DFT results

We ran PBE on Li3AgCl3Br in I4mm and found that its lowest optical phonon frequency at Γ (imaginary shown as negative) is 44.37 1/cm and its orientationally averaged electronic relative permittivity εr,∞ is 3.354. We ran PBEsol on w-boron nitride in P6_3mc (+1.6% biaxial strain in (10-10), no Poisson relaxation) and found that its lowest optical phonon frequency at Γ (imaginary shown as negative) is 464.2 1/cm and its orientationally averaged electronic relative permittivity εr,∞ is 4.682. Experiment gives unstrained BN (phase not stated) an electronic permittivity of 4.5. When cubic magnesium stannide is calculated with PBE+rVV10L, the lowest optical phonon frequency at Γ (imaginary shown as negative) is 187.0 1/cm. We ran LDA on Cu2NiAg in F-43m and found that its lowest optical phonon frequency at Γ (imaginary shown as negative) is 169.3 1/cm. We ran PBEsol on ordered ZnSe0.5Te0.5 in R-3m and found that its lowest optical phonon frequency at Γ (imaginary shown as negative) is 45.49 1/cm. When AuCuInBi in P3m1 is calculated with PET-OMat-S (machine-learned potential), the lowest optical phonon frequency at Γ (imaginary shown as negative) is 69.12 1/cm. When CsYSn2O6 in I-42m is calculated with SevenNet-l3i5 (machine-learned potential), the lowest optical phonon frequency at Γ (imaginary shown as negative) is -181.5 1/cm. When HfN (hafnium nitride) in P6_3/mmc (uniaxial [0001] strain of +2.4%) is calculated with MACE-MPA-0 (machine-learned potential), the lowest optical phonon frequency at Γ (imaginary shown as negative) is 110.2 1/cm. We ran PBE on CuInSe2 (copper indium diselenide) in C2/m and found that its lowest optical phonon frequency at Γ (imaginary shown as negative) is 41.05 1/cm. We ran PBE on Rh2S3 (rhodium(III) sulfide) in R-3c (pressurized to 6 GPa) and found that its lowest optical phonon frequency at Γ (imaginary shown as negative) is 165.0 1/cm. We ran PBE on tetragonal lead titanate in P4mm (ε_biax = -1.6% in the (001) plane) (remark: doubtful: it relaxed to a cell whose proportions differ from the given one's by over 8%) and found that its lowest optical phonon frequency at Γ (imaginary shown as negative) is 96.96 1/cm. When 2H-indium arsenide is calculated with PBEsol+D3(BJ), the lowest optical phonon frequency at Γ (imaginary shown as negative) is 35.01 1/cm. When LiLaRu2O6 in P4/mmm is calculated with SevenNet-l3i5 (machine-learned potential), the lowest optical phonon frequency at Γ (imaginary shown as negative) is -261.8 1/cm. When Ag2CuAl9 in P4/mmm is calculated with PET-OMat-S (machine-learned potential), the lowest optical phonon frequency at Γ (imaginary shown as negative) is 22.86 1/cm. We ran PBE on NiSi2 in Fm-3m (+1.5% biaxial strain in the (001) plane, other dimensions held) and found that its lowest optical phonon frequency at Γ (imaginary shown as negative) is 278.0 1/cm. We ran PBE on Mg3ZnO4 in Cmmm (+2.4% biaxial strain in the (001) plane) and found that its lowest optical phonon frequency at Γ (imaginary shown as negative) is 132.2 1/cm and its orientationally averaged electronic relative permittivity εr,∞ is 3.759.